DFT results

Task: estimate the r²SCAN+rVV10 shifted to the HSE06 gap result for PrYNBr3 (#12) (remark: 4f levels left out).
Answer: direct absorption onset at α = 1 μm⁻¹ 3.44 eV, calculated absorption onset relative to the band gap 0.65 eV, direct absorption onset at α = 10 μm⁻¹ 4.11 eV, absorption coefficient at 589 nm from direct transitions 0.00 per μm and ideal solar cell efficiency η (thickness L = 0.5 μm, direct absorption) 1.1 %

Task: estimate the r²SCAN+rVV10 shifted to the HSE06 gap result for C2H12F6N2Si (Pnnm).
Answer: direct absorption onset at α = 1 μm⁻¹ 9.70 eV, calculated absorption onset relative to the band gap 0.41 eV, direct absorption onset at α = 10 μm⁻¹ 10.29 eV, absorption coefficient at 589 nm from direct transitions 0.00 per μm and ideal solar cell efficiency η (thickness L = 0.5 μm, direct absorption) 0.0 %

Task: estimate the r²SCAN shifted to the HSE06 gap result for PbZrO3 (#140).
Answer: direct absorption onset at α = 1 μm⁻¹ 3.33 eV, calculated absorption onset relative to the band gap 0.21 eV, direct absorption onset at α = 10 μm⁻¹ 4.46 eV, absorption coefficient at 589 nm from direct transitions 0.00 per μm and ideal solar cell efficiency η (thickness L = 0.5 μm, direct absorption) 1.9 %

Q: What does r²SCAN shifted to the HSE06 gap give for KNbWO6 (#46)?
A: The direct absorption onset at α = 1 μm⁻¹ is 4.76 eV, the calculated absorption onset relative to the band gap is 0.09 eV, the direct absorption onset at α = 10 μm⁻¹ is 4.87 eV, the absorption coefficient at 589 nm from direct transitions is 0.00 per μm and the ideal solar cell efficiency η (thickness L = 0.5 μm, direct absorption) is 0.0 %.

Q: What does r²SCAN shifted to the HSE06 gap give for ordered Rb1.5K0.5AgH3 (#164)?
A: The direct absorption onset at α = 1 μm⁻¹ is 3.51 eV, the calculated absorption onset relative to the band gap is 0.30 eV, the direct absorption onset at α = 10 μm⁻¹ is 3.73 eV, the absorption coefficient at 589 nm from direct transitions is 0.00 per μm and the ideal solar cell efficiency η (thickness L = 0.5 μm, direct absorption) is 1.4 %.

Q: What does r²SCAN+rVV10 shifted to the HSE06 gap give for C3H5LiO2 (#14)?
A: The direct absorption onset at α = 1 μm⁻¹ is 7.15 eV, the calculated absorption onset relative to the band gap is 0.08 eV, the direct absorption onset at α = 10 μm⁻¹ is 7.34 eV, the absorption coefficient at 589 nm from direct transitions is 0.00 per μm and the ideal solar cell efficiency η (thickness L = 0.5 μm, direct absorption) is 0.0 %.

Q: What does r²SCAN+rVV10 shifted to the HSE06 gap give for C6H8N2O3 (#2)?
A: The direct absorption onset at α = 1 μm⁻¹ is 3.97 eV, the calculated absorption onset relative to the band gap is 0.01 eV, the direct absorption onset at α = 10 μm⁻¹ is 4.00 eV, the absorption coefficient at 589 nm from direct transitions is 0.00 per μm and the ideal solar cell efficiency η (thickness L = 0.5 μm, direct absorption) is 0.0 %.

Q: What does r²SCAN+rVV10 shifted to the HSE06 gap give for CaN2Cl2 (#12)?
A: The direct absorption onset at α = 1 μm⁻¹ is 7.45 eV, the calculated absorption onset relative to the band gap is 0.24 eV, the direct absorption onset at α = 10 μm⁻¹ is 7.72 eV, the absorption coefficient at 589 nm from direct transitions is 0.00 per μm and the ideal solar cell efficiency η (thickness L = 0.5 μm, direct absorption) is 0.0 %.

Task: estimate the r²SCAN shifted to the HSE06 gap result for Ba5Ta4O15 (P-3m1).
Answer: direct absorption onset at α = 1 μm⁻¹ 4.98 eV, calculated absorption onset relative to the band gap 0.43 eV, direct absorption onset at α = 10 μm⁻¹ 5.34 eV, absorption coefficient at 589 nm from direct transitions 0.00 per μm and ideal solar cell efficiency η (thickness L = 0.5 μm, direct absorption) 0.0 %

Q: What does r²SCAN+U shifted to the HSE06 gap give for NiP4O11 (#14)?
A: The direct absorption onset at α = 1 μm⁻¹ is 6.55 eV, the calculated absorption onset relative to the band gap is 0.40 eV, the direct absorption onset at α = 10 μm⁻¹ is 8.51 eV, the absorption coefficient at 589 nm from direct transitions is 0.00 per μm and the ideal solar cell efficiency η (thickness L = 0.5 μm, direct absorption) is 0.0 %.

Task: estimate the r²SCAN+rVV10 shifted to the HSE06 gap result for Cs6Br5Cl (#12).
Answer: direct absorption onset at α = 1 μm⁻¹ 5.63 eV, calculated absorption onset relative to the band gap 0.03 eV, direct absorption onset at α = 10 μm⁻¹ 6.15 eV, absorption coefficient at 589 nm from direct transitions 0.00 per μm and ideal solar cell efficiency η (thickness L = 0.5 μm, direct absorption) 0.0 %

Task: estimate the r²SCAN+U+rVV10 shifted to the HSE06 gap result for SrCoCl4 (#88).
Answer: direct absorption onset at α = 1 μm⁻¹ 4.78 eV, calculated absorption onset relative to the band gap 0.00 eV, direct absorption onset at α = 10 μm⁻¹ 4.82 eV, absorption coefficient at 589 nm from direct transitions 0.00 per μm and ideal solar cell efficiency η (thickness L = 0.5 μm, direct absorption) 0.0 %

Task: estimate the r²SCAN shifted to the HSE06 gap result for KTlZnF4 (#107).
Answer: direct absorption onset at α = 1 μm⁻¹ 5.21 eV, calculated absorption onset relative to the band gap 0.00 eV, direct absorption onset at α = 10 μm⁻¹ 5.22 eV, absorption coefficient at 589 nm from direct transitions 0.00 per μm and ideal solar cell efficiency η (thickness L = 0.5 μm, direct absorption) 0.0 %

Task: estimate the r²SCAN shifted to the HSE06 gap result for BaMo2TeO9 (#4).
Answer: direct absorption onset at α = 1 μm⁻¹ 4.17 eV, calculated absorption onset relative to the band gap 0.07 eV, direct absorption onset at α = 10 μm⁻¹ 4.30 eV, absorption coefficient at 589 nm from direct transitions 0.00 per μm and ideal solar cell efficiency η (thickness L = 0.5 μm, direct absorption) 0.0 %

Q: What does r²SCAN+rVV10 shifted to the HSE06 gap give for SnP2O6F2 (#147)?
A: The direct absorption onset at α = 1 μm⁻¹ is 7.30 eV, the calculated absorption onset relative to the band gap is 0.66 eV, the direct absorption onset at α = 10 μm⁻¹ is 7.67 eV, the absorption coefficient at 589 nm from direct transitions is 0.00 per μm and the ideal solar cell efficiency η (thickness L = 0.5 μm, direct absorption) is 0.0 %.

Task: estimate the r²SCAN+U+rVV10 shifted to the HSE06 gap result for FeF3 (#148).
Answer: direct absorption onset at α = 1 μm⁻¹ 5.18 eV, calculated absorption onset relative to the band gap 0.01 eV, direct absorption onset at α = 10 μm⁻¹ 5.26 eV, absorption coefficient at 589 nm from direct transitions 0.00 per μm and ideal solar cell efficiency η (thickness L = 0.5 μm, direct absorption) 0.0 %

Q: What does r²SCAN+rVV10 shifted to the HSE06 gap give for Ga2TeS2 (#109)?
A: The direct absorption onset at α = 1 μm⁻¹ is 3.18 eV, the calculated absorption onset relative to the band gap is 0.16 eV, the direct absorption onset at α = 10 μm⁻¹ is 3.42 eV, the absorption coefficient at 589 nm from direct transitions is 0.00 per μm and the ideal solar cell efficiency η (thickness L = 0.5 μm, direct absorption) is 2.8 %.

Q: What does r²SCAN+rVV10 shifted to the HSE06 gap give for C4H9NO2S (#2)?
A: The direct absorption onset at α = 1 μm⁻¹ is 5.83 eV, the calculated absorption onset relative to the band gap is 0.19 eV, the direct absorption onset at α = 10 μm⁻¹ is 7.20 eV, the absorption coefficient at 589 nm from direct transitions is 0.00 per μm and the ideal solar cell efficiency η (thickness L = 0.5 μm, direct absorption) is 0.0 %.

Task: estimate the r²SCAN+rVV10 shifted to the HSE06 gap result for Ba2BN2Br (R-3m).
Answer: direct absorption onset at α = 1 μm⁻¹ 4.58 eV, calculated absorption onset relative to the band gap 1.24 eV, direct absorption onset at α = 10 μm⁻¹ 4.74 eV, absorption coefficient at 589 nm from direct transitions 0.00 per μm and ideal solar cell efficiency η (thickness L = 0.5 μm, direct absorption) 0.0 %

Task: estimate the r²SCAN shifted to the HSE06 gap result for K3Nb3O6(BO3)2 (#189).
Answer: direct absorption onset at α = 1 μm⁻¹ 4.20 eV, calculated absorption onset relative to the band gap 0.73 eV, direct absorption onset at α = 10 μm⁻¹ 4.63 eV, absorption coefficient at 589 nm from direct transitions 0.00 per μm and ideal solar cell efficiency η (thickness L = 0.5 μm, direct absorption) 0.2 %

Q: What does r²SCAN shifted to the HSE06 gap give for GaTaO4 (#33)?
A: The direct absorption onset at α = 1 μm⁻¹ is 5.01 eV, the calculated absorption onset relative to the band gap is 0.11 eV, the direct absorption onset at α = 10 μm⁻¹ is 5.57 eV, the absorption coefficient at 589 nm from direct transitions is 0.00 per μm and the ideal solar cell efficiency η (thickness L = 0.5 μm, direct absorption) is 0.0 %.

Q: What does r²SCAN shifted to the HSE06 gap give for CsNp(AsO4)2 (#147)?
A: The direct absorption onset at α = 1 μm⁻¹ is 3.26 eV, the calculated absorption onset relative to the band gap is 0.03 eV, the direct absorption onset at α = 10 μm⁻¹ is 4.49 eV, the absorption coefficient at 589 nm from direct transitions is 0.00 per μm and the ideal solar cell efficiency η (thickness L = 0.5 μm, direct absorption) is 1.3 %.

Q: What does r²SCAN shifted to the HSE06 gap give for GaAsO4 (#20)?
A: The direct absorption onset at α = 1 μm⁻¹ is 5.91 eV, the calculated absorption onset relative to the band gap is 0.47 eV, the direct absorption onset at α = 10 μm⁻¹ is 6.31 eV, the absorption coefficient at 589 nm from direct transitions is 0.00 per μm and the ideal solar cell efficiency η (thickness L = 0.5 μm, direct absorption) is 0.0 %.

Task: estimate the r²SCAN+U shifted to the HSE06 gap result for CoInTeO6 (#149).
Answer: direct absorption onset at α = 1 μm⁻¹ 4.08 eV, calculated absorption onset relative to the band gap 0.68 eV, direct absorption onset at α = 10 μm⁻¹ 4.38 eV, absorption coefficient at 589 nm from direct transitions 0.00 per μm and ideal solar cell efficiency η (thickness L = 0.5 μm, direct absorption) 0.1 %

Q: What does r²SCAN+U shifted to the HSE06 gap give for Cs3BaMn2F9 (#164)?
A: The direct absorption onset at α = 1 μm⁻¹ is 6.68 eV, the calculated absorption onset relative to the band gap is 1.16 eV, the direct absorption onset at α = 10 μm⁻¹ is 7.86 eV, the absorption coefficient at 589 nm from direct transitions is 0.00 per μm and the ideal solar cell efficiency η (thickness L = 0.5 μm, direct absorption) is 0.0 %.

Task: estimate the r²SCAN+rVV10 shifted to the HSE06 gap result for NaMg2InSe4 (#121).
Answer: direct absorption onset at α = 1 μm⁻¹ 3.04 eV, calculated absorption onset relative to the band gap 0.02 eV, direct absorption onset at α = 10 μm⁻¹ 3.77 eV, absorption coefficient at 589 nm from direct transitions 0.00 per μm and ideal solar cell efficiency η (thickness L = 0.5 μm, direct absorption) 4.1 %

Task: estimate the r²SCAN shifted to the HSE06 gap result for Péligot's salt (KCrO3Cl).
Answer: direct absorption onset at α = 1 μm⁻¹ 4.36 eV, calculated absorption onset relative to the band gap 0.00 eV, direct absorption onset at α = 10 μm⁻¹ 4.41 eV, absorption coefficient at 589 nm from direct transitions 0.00 per μm and ideal solar cell efficiency η (thickness L = 0.5 μm, direct absorption) 0.0 %

Q: What does r²SCAN+rVV10 shifted to the HSE06 gap give for Ag2GeBr4 (Fdd2)?
A: The direct absorption onset at α = 1 μm⁻¹ is 3.40 eV, the calculated absorption onset relative to the band gap is 0.44 eV, the direct absorption onset at α = 10 μm⁻¹ is 3.70 eV, the absorption coefficient at 589 nm from direct transitions is 0.00 per μm and the ideal solar cell efficiency η (thickness L = 0.5 μm, direct absorption) is 1.8 %.

Q: What does r²SCAN shifted to the HSE06 gap give for AcNpTiO6 (#149)?
A: The direct absorption onset at α = 1 μm⁻¹ is 3.04 eV, the calculated absorption onset relative to the band gap is 0.10 eV, the direct absorption onset at α = 10 μm⁻¹ is 3.05 eV, the absorption coefficient at 589 nm from direct transitions is 0.00 per μm and the ideal solar cell efficiency η (thickness L = 0.5 μm, direct absorption) is 3.8 %.

Task: estimate the r²SCAN shifted to the HSE06 gap result for SbO2F (#52).
Answer: direct absorption onset at α = 1 μm⁻¹ 3.79 eV, calculated absorption onset relative to the band gap 0.27 eV, direct absorption onset at α = 10 μm⁻¹ 4.88 eV, absorption coefficient at 589 nm from direct transitions 0.00 per μm and ideal solar cell efficiency η (thickness L = 0.5 μm, direct absorption) 0.3 %

Task: estimate the r²SCAN shifted to the HSE06 gap result for La6MnSn2S14 (P3).
Answer: direct absorption onset at α = 1 μm⁻¹ 2.85 eV, calculated absorption onset relative to the band gap 0.15 eV, direct absorption onset at α = 10 μm⁻¹ 3.63 eV, absorption coefficient at 589 nm from direct transitions 0.00 per μm and ideal solar cell efficiency η (thickness L = 0.5 μm, direct absorption) 5.5 %

Task: estimate the r²SCAN shifted to the HSE06 gap result for Ca3GaN3 (#14).
Answer: direct absorption onset at α = 1 μm⁻¹ 3.43 eV, calculated absorption onset relative to the band gap 0.07 eV, direct absorption onset at α = 10 μm⁻¹ 4.05 eV, absorption coefficient at 589 nm from direct transitions 0.00 per μm and ideal solar cell efficiency η (thickness L = 0.5 μm, direct absorption) 1.5 %